We ran ωB97M-V//r2SCAN+rVV10 on the ligand transfer F* + SiBr(CH3)3 → Br* + SiF(CH3)3, which hands Br to a top Ga atom (originally bonded to 3 F and 2 O) on F-terminated β-Ga<sub>2</sub>O<sub>3</sub>(010) (11.6 F/nm²) (1.37 nm² cell) (remark: not checked against measurements; the surface is metastable, as it has a lower form) and found that its reactant adsorption energy before reaction (negative means binding) is -1.05 eV, its E(adsorbed products) − E(separated reactants) is -1.48 eV and its E<sub>rxn</sub> for the most stable form of the surface found, isolated reactants to isolated products is -0.99 eV.
We ran rev-vdW-DF2//r2SCAN+rVV10 on the reaction H2(g) + Cl* → H* + HCl(g) (exchange with a surface group; the two bonds swap partners) at a surface Si atom on otherwise H-saturated 3C-SiC(001)-2×1 slab (a neighbouring Si bears H, 1.52 nm² cell) (remark: not checked against measurements) and found that its reactant adsorption energy (negative if bound) is -0.04 eV, its reaction energy ΔE, separated reactants → separated products is 0.80 eV, its reaction energy excluding product desorption (separated reactants to adsorbed products) is 0.65 eV and its desorption energy of the gaseous product is 0.15 eV.
We ran rev-vdW-DF2//r2SCAN+rVV10 on the etch step CCl4(g) → CCl3 (on 2 Ni) + Cl (on 1 Ni), where the CCl3 is held only through its Cl, with no bond from its C to the surface (CCl4 breaking its C-Cl bond) on clean NiO(100) (1.38 nm² cell) (remark: not checked against measurements; no Hubbard U) and found that its reactant adsorption energy before reaction (negative means binding) is -0.69 eV, its energy change from the separated reactants to the product is -0.51 eV and its relative energy of the most energetically favourable product found for the same dissociation (separated reactants taken as zero, bonding possibly unlike that in the equation) is -1.80 eV.
When the reaction GaCl3(g) → GaCl2* + Cl* (dissociative adsorption; GaCl2 goes to the N atom and Cl to the In atom) at two bonded surface atoms (bare In and bare N) on InN(10-10) surface without adsorbates (1.61 nm² cell) is calculated with RPBE//r2SCAN+rVV10 (remark: not checked against measurements), the reactant adsorption energy (negative if bound) is -2.13 eV and the E<sub>rxn</sub> at the most stable site found (product vs. separated reactants) is 0.36 eV.
We ran r2SCAN+rVV10 on the etch step (*Ge)GeF3 + H2O(g) → *GeH + GeF3(OH)(g) (H2O breaking the last Ge-Ge back bond; once the site has reacted with 2 HF) on (111) surface of germanium with every outermost atom terminated by a single hydrogen atom (1.25 nm² cell) (remark: not checked against measurements) and found that its E<sub>ads</sub> of the reactant (negative if bound) is -0.33 eV.
We ran rev-vdW-DF2//r2SCAN+rVV10 on the ligand transfer F* + In(CH3)3 → CH3* + InF(CH3)2, which hands CH3 to a top Al atom (originally bonded to 3 O and 3 F) on fluorinated α-Al2O3(0001), with 15.3 F per nm² (1.37 nm² cell) (remark: not checked against measurements) and found that its reactant adsorption energy before reaction (negative means binding) is -0.36 eV, its overall reaction energy, separated reactants to separated products is 1.53 eV, its E(adsorbed products) − E(separated reactants) is 0.25 eV and its product desorption energy is 1.28 eV.
When the etch step *Ga + *NH2 + HF(g) → *Ga-F + NH3(g) (HF turning NH2 into NH3; once the site has reacted with 1 HF) on NH<sub>2</sub>/H-terminated GaN(10-10) (one NH<sub>2</sub> per surface Ga, one H per surface N) (0.99 nm² cell) is calculated with r2SCAN+rVV10 (remark: not checked against measurements), the E<sub>ads</sub> of the reactant (negative if bound) is -0.70 eV, the overall reaction energy (isolated reactants to isolated products) is -0.58 eV, the ΔE on going from isolated reactants to isolated products at the preferred site among those tested is -0.95 eV and the final-state energy relative to the separated reactants (products still adsorbed) is -0.93 eV.
We ran HSE06-D3(BJ)//r2SCAN+rVV10 on the reaction Si-H* + Cu(hfac)2 → Si-Cu(hfac)* + Hhfac (ligand exchange on a hydrogen-ended surface) on H-terminated Si(100)-(2×1) with one H per dimer atom (1.18 nm² cell) (remark: not checked against measurements) and found that its reactant adsorption energy (negative if bound) is -0.80 eV, its reaction energy ΔE, separated reactants → separated products is 0.45 eV, its best-site reaction energy including product desorption, from separated reactants to separated products (best of the sites found) is 0.21 eV, its reaction energy excluding product desorption (separated reactants to adsorbed products) is -0.14 eV and its desorption energy of the gaseous product is 0.60 eV.
When the etch step CF3I(g) → CF3 (on 1 In) + I (on 1 P) (CF3I breaking its C-I bond) on clean InP(110) (1.47 nm² cell) is calculated with r2SCAN+rVV10 (remark: not checked against measurements), the reactant adsorption energy before reaction (negative means binding) is -0.66 eV and the energy change from the separated reactants to the product is -0.68 eV.
When the etch step (*O)3Si(CH3) + OH(g) → (*O)3Si(CH2•) + H2O(g) (OH• taking H) on α-cristobalite SiO<sub>2</sub> cut along the (101) plane and hydroxylated to 4.9 Q³ Si–OH groups per nm² (1.63 nm² cell) is calculated with r2SCAN+rVV10 (remark: not checked against measurements), the E<sub>ads</sub> of the reactant (negative if bound) is -0.57 eV, the overall reaction energy (isolated reactants to isolated products) is -0.70 eV, the final-state energy relative to the separated reactants (products still adsorbed) is -1.37 eV and the desorption energy of the gas-phase product is 0.67 eV.
We ran RPBE//r2SCAN+rVV10 on the reaction O-Mg(C5H5)* + O3 → O-Mg(C5H5O3)* (oxidant's insertion; following O-H* + MgCp2 → O-Mg(C5H5)* + CpH; the grafted Mg is bonded to one O and two OH of the surface) on hydroxylated MgO (111) surface carrying 13.1 bridging OH per square nanometre (0.91 nm² cell) (remark: not checked against measurements; an electron probably moves on adsorption; its electronic state is in doubt; the surface has already gained unpaired spins) and found that its reactant adsorption energy (negative if bound) is -0.25 eV.
When the ligand transfer Cl* + Zn(CH3)2 → CH3* + ZnCl(CH3), which hands CH3 to a top Mg atom (originally bonded to 5 Cl) on MgCl<sub>2</sub> (10-14) surface (1.56 nm² cell) is calculated with ωB97M-V//r2SCAN+rVV10 (remark: not checked against measurements), the reactant adsorption energy before reaction (negative means binding) is -0.60 eV and the overall reaction energy, separated reactants to separated products is 1.08 eV.